Computed values

Formula, Space group, Method, Result
Co2O3, Fddd, r2SCAN+U, net magnetic moment 0.00 μB per atom
GaCrRh2O6, C2/c, HSE06, calculated least direct gap 3.19 eV; density 7.00 g/cm³; energy above competing phases 30 meV/atom